Simulation summary

[Sc(NH2OH)(H2O)6]3+ cation in aqueous media, capped octahedral, singlet, ligand bound by 1 O on N, protonated at amine N; ligand, in any protonation state: hydroxylamine by ωB97M-V/SMD//B3LYP-D4 with no outer waters -> Wiberg bond order from Sc to the ligand's O on N 0.60, lowest Wiberg bond order from Sc to water 0.30, highest Wiberg bond order from Sc to water 0.36